Calculated properties

* tetragonal Y5Rh4Au [P4/mmm], 197Au Mössbauer spectrum: r2SCAN ΔE_Q(Au) 0.29 mm/s, electric field gradient V_zz at Au 2.75 ×10²¹ V/m², η_Q(Au) 0.00
* Zr2Ir2Zn [Immm]: r2SCAN electric field gradient V_zz at Ir 29.0 ×10²¹ V/m², η_Q(Ir) 0.86
* tetragonal Hf4CoAu [P4/mmm]: r2SCAN magnitude of C_Q(Au) 273 MHz, highest pure quadrupole resonance frequency of gold 137 MHz
* Sc4FeCo [P4/mmm]: r2SCAN+SOC orbital magnetic moment of iron with spins along c 0.048 μB, orbital moment of Fe for a-axis magnetisation 0.050 μB
* Cd2ZnTe3 [Cc]: r2SCAN+rVV10 Te rms displacement from equilibrium along a, ⟨u_a²⟩^(1/2), at 298 K 0.123 Å, r.m.s. amplitude of vibration of tellurium parallel to the b axis at 298 K 0.122 Å, rms displacement of Te along c at 298 K 0.124 Å
* monoclinic ordered CuGaTe0.5S1.5 [C2], Te vacancy defect: DD-RSH-CAM (remark: further charges may be stable) transition level ε(2+/0) measured from the VBM 0.46 eV, transition level ε(2+/0) measured down from the CBM 1.77 eV, transition level ε(0/-) measured from the VBM 1.90 eV, transition level ε(0/-) measured down from the CBM 0.33 eV, transition level ε(-/2-) measured from the VBM 2.03 eV, transition level ε(-/2-) measured down from the CBM 0.20 eV
* BaSrO2 [R-3m], Fe on Sr's site: r2SCAN with HSE06 band edges ZPL (e⁻ capture at q = +2) 2.57 eV, reorganization energy for electron capture by the q = +2 defect 1.24 eV, ⟨ħω⟩ (e⁻ capture, initial q = +2) 70 meV, lower-bound Huang-Rhys factor for capture of an electron by the defect with charge +2 17.7, configuration-coordinate crossing-point barrier for electron capture by the +2 charge state 0.36 eV, peak photon energy emitted if electron capture by the +2 charge state is radiative 1.33 eV
* orthorhombic ScFe2Ga [Pmma]: r2SCAN+SOC magnetocrystalline anisotropy constant 0.79 MJ/m³, MAE 0.15 meV per magnetic atom, anisotropy field 2.5 T, hardness parameter κ 1.24, theoretical maximum energy product 128 kJ/m³
* LaInO3(100)/BiScO3(010): r2SCAN+rVV10 with HSE06 band edges valence-band edge of LaInO3 above that of BiScO3 -0.21 eV, conduction-band edge of LaInO3 above that of BiScO3 0.62 eV
* tetragonal strontium dioxide [I4/mmm], n-type carriers: HSE06+SOC (PF/τ)_max (300 K) 4.1 ×10¹⁰ W/(m K² s), (PF/τ)_max (900 K) 38 ×10¹⁰ W/(m K² s)
* tetragonal IrCuSn4 [I41/amd]: r2SCAN electric field gradient V_zz at Ir -1.35 ×10²¹ V/m², η_Q(Ir) 0.00, magnitude of C_Q(Ir) 26.6 MHz, highest pure quadrupole resonance frequency of iridium 13.3 MHz
* orthorhombic IrGa2 [Cmcm]: r2SCAN+SOC (remark: The undoped crystal's own electrons and holes change the coefficient by 10 μV/K or more up to 10²¹ per cm³ at 300 K, up to 10²¹ at 600 K and up to 10²¹ at 900 K, and the second set's often at heavier doping and lower temperature too. Those values hang on the overlap, and on giving electrons and holes the same relaxation time. HSE06 gives these bands no gap) thermopower of the undoped material at 300 K assuming DOS-proportional scattering 0 μV K⁻¹, thermopower of the undoped material at 600 K assuming DOS-proportional scattering 3 μV K⁻¹, thermopower of the undoped material at 900 K assuming DOS-proportional scattering 7 μV K⁻¹
* hexagonal Zr3Rh2IrGa3 [P-62m], 193Ir Mössbauer spectrum: r2SCAN ΔE_Q(Ir) 4.47 mm/s, electric field gradient V_zz at Ir 29.0 ×10²¹ V/m², η_Q(Ir) 0.00
* Ba2P7Br [P21/m]: r2SCAN+rVV10 and r2SCAN m*_pol (electron) 0.99 m_0
* monoclinic Hg3VO2F6 [C2/m]: r2SCAN+U+rVV10 electron effective mass along a direction 23° from [101] 0.91 m_0, effective electron mass in the b direction 0.93 m_0, m_e* along [10−1] 4.3 m_0
* tetragonal V3Cr2Ru [P4/mmm]: r2SCAN spin-wave exchange stiffness D 5220 meV Å², A_exch 16 pJ/m